Q: What does r²SCAN give for CaRb₂SbO₃F₃ [R3m]?
A: The bulk modulus is 67 GPa.

Q: What does r2SCAN+rVV10 give for Bi₄Rh [Ia3̄d]?
A: The bulk modulus is 46 GPa.

Q: What does r²SCAN give for Al₂Ru₂NdCaB [I4mm]?
A: The bulk modulus is 83 GPa.

Q: What does r²SCAN give for SnCu₂CaSe₄ [I4̄]?
A: The bulk modulus is 53 GPa.

Task: estimate the r²SCAN result for NaCa₂LaFe₂O₉Te [P2₁].
Answer: bulk modulus 45 GPa

Task: estimate the r²SCAN result for Mo₅Nb₇In₄O₂₄ [Amm2].
Answer: bulk modulus 82 GPa

Q: What does r2SCAN+rVV10 give for Ga₅O₆N [P6₃mc]?
A: The bulk modulus is 163 GPa.

Task: estimate the GGA-PBEsol result for NiAs-type PdTe.
Answer: bulk modulus 117 GPa

Task: estimate the r²SCAN result for IrNi₄₀Te₃₂ [Pm].
Answer: bulk modulus 53 GPa

Q: What does r²SCAN give for TaRhPb₂O₆ [Fm3̄m]?
A: The bulk modulus is 193 GPa.

Q: What does r2SCAN+rVV10 give for RuCaO₄ [Pbcn]?
A: The bulk modulus is 95 GPa.

Task: estimate the r²SCAN result for CoRe [P6̄m2].
Answer: bulk modulus 278 GPa